Computed values

Within r2SCAN molecular dynamics, the recoil ejection of HfF from the surface of fluorinated monoclinic HfO2(001), with 7.6 bridging F per nm² (kick along the outward normal to the group HfF as a whole with ligands that it shared with its neighbours, which has 4 Hf-O, 1 Hf-F and 1 F-Hf bonds to the surface and whose Hf lies 1.13 Å below the highest atom, 1.06 nm² cell at 0 K, one trajectory after a recoil of 14.26 eV) (remark: may be off, as the trajectory didn't conserve energy well) is found to have a maximum restoring force on HfF of 6.47 eV/Å, a vertical displacement of HfF at maximum force of 2.15 Å, a polar angle of the HfF2O flight direction upon escape from the surface of 16 deg, a lateral KE of the ejected HfF2O as it comes clear of 0.07 eV, an E_kin (rot. + vib.) of the outgoing HfF2O as it escapes the surface of 0.94 eV and a lattice kinetic energy as the departing HfF2O clears the slab of 2.55 eV.